r2SCAN+rVV10 gives initially unpassivated silver (100) surface with oxygen adsorbed to an areal density of 6.0 atoms/nm² (surface unit cell of 1.33 nm²) a mean QTAIM (Bader) atomic charge of added O bonded to 5 Ag of -1.01 e and a mean length of the O-Ag bonds formed by added O with Ag coordination number 5 of 2.192 Å.